First-principles data

| crystal | space group | method | absolute local spin moment on Yb including SOC [μB] | absolute local spin moment on Tc including SOC [μB] | total spin magnetization with SOC [μB per formula unit] |
|---|---|---|---|---|---|
| YbTcO3 | R3c | DFT-r2SCAN | 0.45 | 1.45 | 2.90 |